Simulation summary

| compound | space group | system | method | average outward relaxation of the first-neighbor shell around the defect [Å] | maximum host-atom displacement [Å] |
|---|---|---|---|---|---|
| Cd₄Zn₂S₅Te | No. 156 | neutral zinc vacancy (V_Zn) (next to 4 S), 36-atom cell | r²SCAN | 0.225 | 0.394 |
| magnesium cadmium zinc selenide (MgCd₂ZnSe₄) | No. 6 | neutral zinc vacancy (V_Zn), 32-atom cell | r²SCAN | -0.008 | 0.208 |
| InAl₅P₃Sb₃ | No. 156 | neutral antimony vacancy (V_Sb) (site 1 of 3), 48-atom cell | r²SCAN | -0.257 | 0.518 |
| ruthenium zinc silicide (Ru₆ZnSi₅) | No. 12 | neutral antisite zinc on the silicon sublattice (Zn_Si) (site 2 of 3), 24-atom cell | r²SCAN | 0.065 | 0.086 |
| cadmium mercury zinc sulfide (Cd₂HgZn₃S₆) | No. 156 | neutral antisite mercury on the zinc sublattice (Hg_Zn) (site 2 of 3), 36-atom cell | r²SCAN | 0.183 | 0.206 |
| tantalum tungsten chromium nitride (TaW₂CrN₄) | No. 1 | neutral tungsten vacancy (V_W) (site 1 of 2), 32-atom cell | GGA-PBEsol | 0.097 | 0.295 |
| ZrPd₃Ge₃Si | No. 6 | neutral zirconium vacancy (V_Zr), 32-atom cell | r²SCAN | -0.095 | 0.335 |
| In₂Ga₂P₃As | No. 160 | neutral phosphorus vacancy (V_P) (site 3 of 6), 48-atom cell | r²SCAN | -0.183 | 1.081 |
| ordered Sn₀.₆Si₀.₄ | No. 8 | neutral tin vacancy (V_Sn) (site 1 of 6), 30-atom cell | r²SCAN | -0.529 | 0.578 |
| magnesium iridium silicide (Mg₂Ir₂Si) | No. 127 | neutral magnesium vacancy (V_Mg), 40-atom cell | r²SCAN | -0.025 | 0.227 |
| W₂Mo₂Se₃Te₅ | No. 156 | neutral tellurium vacancy (V_Te) (site 1 of 5), 36-atom cell | r2SCAN+rVV10 | -0.013 | 0.088 |
| Cd₇HgS₄Se₄ | No. 1 | neutral sulfur vacancy (V_S) (site 2 of 4), 32-atom cell | r²SCAN | -0.133 | 1.387 |
| europium platinum silicide (EuPtSi) | No. 198 | neutral antisite europium on the platinum sublattice (Eu_Pt), 24-atom cell | GGA-PBEsol | -0.035 | 0.402 |
| Zr₂Ta₄C₅Si | No. 6 | neutral carbon vacancy (V_C) (site 4 of 5), 24-atom cell | r²SCAN | 0.040 | 0.116 |
| Ca-Fe-Sn compound CaFeSn₃ | No. 107 | neutral iron vacancy (V_Fe), 25-atom cell | r²SCAN | -0.220 | 0.336 |
| vanadium tungsten germanide (V₆WGe) | No. 200 | neutral antisite germanium on the vanadium sublattice (Ge_V), 32-atom cell | r²SCAN | 0.027 | 0.103 |
| Y₄SiSbTe₂ | No. 10 | neutral tellurium vacancy (V_Te) (site 1 of 2), 32-atom cell | r²SCAN | -0.048 | 0.056 |
| Ca-Ru-Ga compound CaRuGa₂ | No. 166 | neutral calcium vacancy (V_Ca), 32-atom cell | r²SCAN | -0.008 | 0.227 |
| Ge3Si2C | P3m1 | neutral C vacancy, 24-atom cell | r²SCAN | -0.226 | 1.539 |
| yttrium copper phosphide (YCu₃P₂) | No. 2 | neutral yttrium vacancy (V_Y), 24-atom cell | GGA-PBEsol | -0.021 | 0.080 |
| TiPdGe | P-6m2 | neutral Ge vacancy, 36-atom cell | r²SCAN | -0.167 | 0.167 |
| Sc-Fe-Ir compound Sc₂Fe₃Ir | No. 166 | neutral antisite scandium on the iron sublattice (Sc_Fe), 24-atom cell | r²SCAN | 0.068 | 0.080 |
| B2 W₀.₅Mo₀.₅ | - | neutral molybdenum vacancy (V_Mo), 32-atom cell | r²SCAN | -0.022 | 0.028 |
| cadmium mercury sulfide (CdHg₅S₆) | No. 1 | neutral antisite mercury on the sulfur sublattice (Hg_S) (next to 2 Hg), 24-atom cell | r2SCAN+D3(BJ) | 0.321 | 0.567 |